revPBE gives rutile (titanium(IV) oxide) (remark: doubtful: it includes the strain energy of another functional's geometry) an energy relative to anatase of 43.90 meV atom⁻¹.
DFT (PBE) predicts that Ir3Al4 [C2/m] (remark: doubtful: the cell's symmetry or starting geometry may have kept it from a lower structure) has a density of states at the Fermi level of 0.379 states/eV per atom.
PET-MAD-S 1.6 (machine-learned potential) gives Ge2Sn [P3m1] (-1.5% biaxial strain in the (0001) plane) an average volume per atom of 26.5 Å^3/atom.
PET-MAD-S 1.6 (machine-learned potential) gives orthorhombic Na<sub>2</sub>CuP [Cmcm, #63] (uniaxial strain ε = +1.2% along [100]) a strain energy of 0.702 meV atom⁻¹ and a tension-positive uniaxial stress of 0.917 GPa.